DFT results

Task: estimate the HSE06 on r2SCAN geometries result for an H atom (nearest O at 0.974 and 2.12 Å; its O has Zn at 2.06 Å (which has 4 O), Zn at 2.08 Å (5 O), In at 2.23 Å (7 O)) at an O vacancy holding two H (charge +1; as one H on metal and a hydroxyl; the missing O was bonded to 1 In and 2 Ga; nearest metals Ga at 2.0 Å, Ga at 2.2 Å, In at 2.3 Å, Zn at 2.9 Å and Zn at 3.0 Å) in InGaZnO4 in the amorphous phase (remark: not checked against measurements; a learned potential made the glass; it may ionize in a larger cell; this form is never the stable one in HSE06).
Answer: isotropic ¹H hyperfine coupling -12.5 MHz, principal ¹H hyperfine value (smallest in size) 13.8 MHz, principal ¹H hyperfine value (middle in size) -24.2 MHz and principal ¹H hyperfine value (largest in size) -27.3 MHz